Calculated properties

r2SCAN predicts that CuCd2(PO4)2 (space group P-1) has an elastic constant (C44) of 29.8 GPa, an elastic constant (C55) of 26.5 GPa, an elastic constant (C66) of 42.2 GPa, an elastic constant (C14) of -22.5 GPa, an elastic constant (C15) of 24.1 GPa and an elastic constant (C16) of -14.0 GPa.
r²SCAN+rVV10 gives C9H10O4 (space group P-1, triclinic) an elastic constant (C24) of -2.1 GPa, an elastic constant (C25) of 0.5 GPa, an elastic constant (C26) of 3.1 GPa, an elastic constant (C34) of -0.7 GPa, an elastic constant (C35) of 2.4 GPa and an elastic constant (C36) of -2.3 GPa.
r2SCAN predicts that Ca2MgIn2 (space group C2/m) has an elastic constant (C46) of 1.1 GPa.
r2SCAN predicts that Al2Rh3Ta (space group P4/mmm, tetragonal) has an elastic constant (C11) of 416 GPa, an elastic constant (C12) of 125 GPa, an elastic constant (C13) of 156 GPa, an elastic constant (C33) of 382 GPa, an elastic constant (C44) of 134 GPa and an elastic constant (C66) of 99.6 GPa.
r2SCAN gives BaFeLa2N4 (space group Cmcm, orthorhombic) an elastic constant (C11) of 188 GPa, an elastic constant (C12) of 54.5 GPa, an elastic constant (C13) of 55.5 GPa, an elastic constant (C22) of 147 GPa, an elastic constant (C23) of 69.6 GPa and an elastic constant (C33) of 205 GPa.
r2SCAN gives KCdAu3(CN)6 (space group P312) an elastic constant (C11) of 25.0 GPa, an elastic constant (C12) of 16.0 GPa, an elastic constant (C13) of 40.8 GPa, an elastic constant (C33) of 132 GPa, an elastic constant (C44) of 15.3 GPa and an elastic constant (C15) of 5.4 GPa.
r²SCAN+rVV10 gives nickel dithiocyanate (space group C2/m, monoclinic) an elastic constant (C11) of 175 GPa, an elastic constant (C12) of 18.1 GPa, an elastic constant (C13) of 9.5 GPa, an elastic constant (C22) of 55.3 GPa, an elastic constant (C23) of 12.5 GPa and an elastic constant (C33) of 28.6 GPa.
r2SCAN gives CMn2Si2Y2 (space group C2/m, monoclinic) an elastic constant (C46) of 4.1 GPa.
r²SCAN+rVV10 predicts that SiS2-type beryllium diiodide has an elastic constant (C44) of 7.8 GPa, an elastic constant (C55) of 4.8 GPa and an elastic constant (C66) of 9.4 GPa.
r²SCAN+rVV10 gives Ga2SSeTe (space group Cc, monoclinic) an elastic constant (C11) of 62.9 GPa, an elastic constant (C12) of 18.0 GPa, an elastic constant (C13) of 12.0 GPa, an elastic constant (C22) of 52.8 GPa, an elastic constant (C23) of 18.5 GPa and an elastic constant (C33) of 87.5 GPa.
r2SCAN gives ScNiRhCu (space group Pmmm) an elastic constant (C44) of 99.0 GPa, an elastic constant (C55) of 96.3 GPa and an elastic constant (C66) of 83.7 GPa.
r2SCAN gives Al2ScZr5 (space group Pbam, orthorhombic) an elastic constant (C11) of 176 GPa, an elastic constant (C12) of 33.9 GPa, an elastic constant (C13) of 70.4 GPa, an elastic constant (C22) of 181 GPa, an elastic constant (C23) of 71.9 GPa and an elastic constant (C33) of 144 GPa.